DFT results

r2SCAN+rVV10 run on MgSiO3 with an amorphous structure, reaction Mg-O + NH3 → Mg-NH2 + H-O of one molecule with one Mg-O bond, at one 1.88 Å bond picked for a low product, with the attacked Mg bonded to 4 O, and the leaving O to 1 Si and 2 Mg at angles of 118° and 119° to the bond (remark: this method missed its lab check on reaction energies; a learned potential made the glass; other bonds change too; the search is unsure in glasses with a metal; the attacked bond doesn't fully break) finished: change in Gibbs free energy on reaction at 1 bar per gaseous species and 25 °C = -0.05 eV, change in Gibbs free energy on reaction at 1 bar per gaseous species and 400 °C = 0.54 eV, change in Gibbs free energy on reaction at 1 bar per gaseous species and 900 °C = 1.27 eV